Simulation summary

SrNiPuO6 (C2/c) / r²SCAN+U / effective mass of holes at 2° to the a-axis: 13 mₑ / hole effective mass along the b axis: 44 mₑ / m$_{h}$* (2° from c*): 49 mₑ